Calculated properties

Calculations on the (010) surface of Ru5Pt2 [Immm] (7.6 Å film) with DFT (PBEsol) yield a density of states within about 0.2 eV of the Fermi energy of 1.220 states/eV per atom.

Calculations on a (101) thin film of AuCu₈ (about 10 Å thick ({311} on the underlying cubic axes), with Ag for the outermost Cu) with DFT (PBEsol) yield a density of states within about 0.2 eV of the Fermi energy of 0.289 states/eV per atom.

Calculations on the Ca₃LaGe₂ (110) surface [Pmc2₁] (8.5 Å film) with DFT (r2SCAN) yield a density of states within about 0.2 eV of the Fermi energy of 0.408 states/eV per atom.

Calculations on the LaN₂ (010) surface [C2/c] (6.1 Å film) with DFT (r2SCAN) yield a density of states within about 0.2 eV of the Fermi energy of 0.466 states/eV per atom.